First-principles data

Within DFT-r2SCAN, FeMo5 (No. 12) is found to have a magnetic moment per atom of 0.47 μB per atom.
Within DFT-r2SCAN, VBaO3 (No. 11) is found to have a magnetic moment per atom of 0.20 μB per atom.
Within rSCAN, FeCsF6 (No. 166) is found to have a magnetic moment per atom of 0.38 μB per atom.
CrZr4N5 (No. 166) was studied in DFT-r2SCAN, where its magnetic moment per atom equals 0.23 μB per atom.
Within DFT-PBEsol, PtNi4 (Immm) is found to have a magnetic moment per atom of 0.58 μB per atom.
Within DFT-r2SCAN, MgVBr6 (R-3) (+1.5% biaxial strain in the (0001) plane) is found to have a magnetic moment per atom of 0.12 μB per atom.
Within DFT-HSE06, MoPbF6 (No. 148) is found to have a magnetic moment per atom of 0.25 μB per atom.
RuNi2Ga (P4/mmm) was studied in PBEsol+SOC (remark: doubtful), where its magnetic moment per atom equals 0.08 μB per atom.
CsFeSb (P4/nmm) (at 4 GPa) was studied in mBEEF, where its magnetic moment per atom equals 0.00 μB per atom.
Within BLYP, MnCoFe2Ni2 (P2/m) is found to have a magnetic moment per atom of 1.17 μB per atom.
Within DFT-HSE06, Pd2RhFe (No. 123) (in the FeRhNi2 lattice) is found to have a magnetic moment per atom of 1.23 μB per atom.
Within PBEsol+U+SOC, MnCaCl6 (No. 148) is found to have a magnetic moment per atom of 0.38 μB per atom.
InCoHf2 (No. 123) (ferromagnetic (100) sheets with alternating magnetization) was studied in DFT-PBEsol, where its magnetic moment per atom equals 0.00 μB per atom.
A sheet of FeOCl was studied in DFT (LDA) (remark: not the ground state), where its magnetic moment per atom equals 1.37 μB per atom.
Within WC, RuVHf2 (No. 123) (remark: not the ground state) is found to have a magnetic moment per atom of 0.45 μB per atom.
PbFe3 (No. 99) was studied in DFT-r2SCAN (remark: not the ground state), where its magnetic moment per atom equals 0.00 μB per atom.
Within DFT-r2SCAN, Ni9Hf2Mg (No. 123) (+2.4% (001) biaxial strain, out-of-plane dimension fixed) is found to have a magnetic moment per atom of 0.09 μB per atom.
Within rVV10, TiV3Te8 (R-3m) (spins parallel) is found to have a magnetic moment per atom of 0.33 μB per atom.
Within DFT-r2SCAN, Zn2FeMn (No. 139) (P = 3 GPa) is found to have a magnetic moment per atom of 1.44 μB per atom.
Au3Cu5Co2Fe2 (No. 8) ((001) biaxial strain, ε = -1.5%) was studied in DFT-HSE06, where its magnetic moment per atom equals 0.86 μB per atom.
Within DFT-PBEsol, CrRu2ZnGa (Pmmn) is found to have a magnetic moment per atom of 0.22 μB per atom.
Within DFT-r2SCAN, Co2Pt (C2/m) (spins ferromagnetic) is found to have a magnetic moment per atom of 1.42 μB per atom.
Co4MoHf5 (No. 123) (+4.5% shear, axes [100] and [001]) was studied in DFT-PBEsol, where its magnetic moment per atom equals 0.14 μB per atom.
HoSCl (No. 59) (uniaxial [001] strain of -0.75%) was studied in HSE06+D3(BJ), where its magnetic moment per atom equals 1.33 μB per atom.
orthorhombic bismuth iron oxide (P = 4 GPa) was studied in DFT-PBEsol (remark: not the ground state), where its magnetic moment per atom equals 0.59 μB per atom. Experiment gives BiFeO3 (perovskite) a saturation moment per atom of 0.01 μB (in a saturating field, 5 K, weak ferromagnetism of canted antiferromagnet, epitaxial film, SQUID magnetometry).
PuPd (Pnma) was studied in PBEsol+SOC, where its magnetic moment per atom equals 2.53 μB per atom.
Within DFT-HSE06, OsTlBr6 (R-3m) is found to have a magnetic moment per atom of 0.00 μB per atom.
Al2Co2Ir2MnHf (No. 115) was studied in DFT-r2SCAN, where its magnetic moment per atom equals 0.63 μB per atom.
Within HISS, CrNb2Ti2N5 (No. 166) (R-3m atomic arrangement with 43% mixed pairs) is found to have a magnetic moment per atom of 0.24 μB per atom.
TiCsSe2 (No. 15) was studied in DFT-PBEsol, where its magnetic moment per atom equals 0.25 μB per atom.
Ce2STeH2 (No. 164) was studied in MS1, where its magnetic moment per atom equals 0.33 μB per atom.
Within WC, ThCr2Si2-type Co2NpSi2 (remark: not the ground state) is found to have a magnetic moment per atom of 0.75 μB per atom.